At the transition-state theory on rev-vdW-DF2//r²SCAN+rVV10 level, the reaction O-[C4H12NSi]* + MoCl5 → O-MoCl4* + [C4H12NSi]Cl at a full inhibitor layer of bis(dimethylamino)dimethylsilane (bound by SiMe2(NMe2)2 + H* → SiC4H12N* + C2H7N; 0.7 per nm²) on model SiOCH: methylated a-SiO2, 2.8 Si-CH3 nm⁻², 1.4 OH nm⁻² (lateral cell area 1.45 nm², under 10 Pa of gas) (remark: not checked against measurements; one patch of a glass that a learned potential made; the adsorbed precursor is ionized, so this holds only at about one per cell; the slab may have a lower form; with estimated vibrations) shows a log10 of the first-order rate constant for reaction of the adsorbed species, in s⁻¹, at 400 °C of -8.2.
According to transition-state theory on ωB97M-V//r²SCAN+rVV10, the reaction O-[C4H12NSi]* + Hf(NMe2)4 → O-Hf(NMe2)3* + [C4H12NSi]NMe2 (Hf(NMe2)4 = tetrakis(dimethylamido)hafnium) at a full inhibitor layer of bis(dimethylamino)dimethylsilane (bound by SiMe2(NMe2)2 + H* → SiC4H12N* + C2H7N; 2.0 per nm²) on β-Si3N4(0001) with 6.0 OH/nm² and 6.0 NH/nm² (lateral cell area 1.50 nm², under 10 Pa of gas) (remark: not checked against measurements; from a constrained structure, not a true saddle; the slab has a lower form; with estimated vibrations) has a log10 of the first-order rate constant for reaction of the adsorbed species, in s⁻¹, at 250 °C of -17.4.